DFT results

crystal & symmetry & theory & result \\
\hline
ordered Fe$_2$CoSn$_{0.5}$Si$_{0.5}$ & P$\bar{4}$m2 & PBEsol+DMFT & largest persistent d-electron local moment in the paramagnet 2.515 μ_B; largest unscreened (instantaneous) d-shell local moment 2.717 μ_B \\
HgZn$_2$STe$_2$ & Cm & DFT-PBEsol & mean atomic volume 27.0 Å^3/atom \\